First-principles data

* amorphous In-Ga-Zn oxide (In:Ga:Zn = 2:3:1), Zn atom (with a share of the trapped electrons; neighbours O at 1.89, 1.95 and 2.11 Å; nearest metal Ga at 2.45 Å; 1.95 Å from the defect) at an O vacancy (charge 0; the missing O was bonded to 1 In, 1 Ga and 2 Zn; nearest metals Ga at 1.3 Å, Zn at 1.8 Å, Zn at 1.9 Å, In at 2.4 Å and In at 3.3 Å): HSE06 ΔSCF on r²SCAN geometries (remark: not checked against measurements; a learned potential made the glass) ΔEB(Zn 2p) with respect to the pristine-film Zn average -0.01 eV